EV93 predicts that GeHfO₃(112̄0) surface (R3m) (slab thickness = 11.5 Å) has an ionization potential of 5.31 eV.
DFT (PBEsol) gives V substituting for Ga in chalcopyrite CuGaSe2 (I-42d) (1 in 8) a net spin moment of the cell of 2 μB and a largest spin moment on one atom of 1.853 μB.
DFT (PBEsol) predicts that Hf₃ZrC₂N₂(010) surface (C2/m) (slab thickness = 6.5 Å) has a surface energy of 3.40 J/m2.
r²SCAN+rVV10 predicts that Sr₂MnTeO₆(100) surface (I4/m) (slab thickness = 11.2 Å) (remark: not the ground state) has a largest spin moment on one atom of 3.337 μB.